Calculated properties

At the GGA-PBEsol level, CoCu (P2/m) shows a shortest distance between two atoms of 2.422 Å.